Calculated properties

formula  space group  case  functional  remark  result  measured
NaLiH2S2  C2  -  LDA  -  formation energy -0.88 eV per atom  -
InTiZr4  P4/mmm, #123  -  HSE06  -  density of states within about 0.2 eV of the Fermi level 0.874 states/eV per atom; shear modulus (Hill average) 47.95 GPa; Young's modulus (Hill average) 123.3 GPa; elastic constant C11 169.1 GPa; elastic constant C12 49.26 GPa; elastic constant C13 66.96 GPa  -
AgGa2LiTe4  I-42m, #121  -  r²SCAN  doubtful  mean electronic relative permittivity 8.333; long-wavelength refractive index (mean over directions) 2.887  -
SiY2Zn  Amm2, #38  -  PBEsol  without LO-TO splitting  highest zone-center phonon frequency 292 cm⁻¹  -
Ga3InS2Se4  Cm, #8  -  PBEsol  -  mean electronic relative permittivity 5.755; long-wavelength refractive index (mean over directions) 2.399  -
AlGaO8Sb2  P2, #3  biaxially strained by -0.5% in the (001) plane  HSE06  -  theoretical smallest direct gap 3.774 eV  -
Pd2Ta3  I4/mmm, #139  +2% biaxial strain parallel to (001), zero out-of-plane strain  r2SCAN-L  -  density of states within about 0.2 eV of the Fermi level 0.762 states/eV per atom; energy relative to the unstrained cell 17.67 meV/atom; mean in-plane stress, positive in tension 8.353 GPa  -
wurtzite ZnSe  P63mc  -  DD-r2SCANH  -  theoretical band gap 2.92 eV  band gap = 2.83 eV (wurtzite, 300 K)